Task: estimate the optB88-vdW//rev-vdW-DF2 result for AlH2(iPr-amd) adsorbed on Al/Co-terminated CoAl(110) (iPr-amd: N,N'-diisopropylacetamidinate) (remark: the same calculation in rev-vdW-DF2 missed its lab check on binding energies).
Answer: Gibbs adsorption energy within the harmonic approximation at 200 °C and 10 Pa -2.43 eV, Gibbs adsorption energy within the harmonic approximation at 300 °C and 10 Pa -2.14 eV and Gibbs adsorption energy within the harmonic approximation at 400 °C and 10 Pa -1.85 eV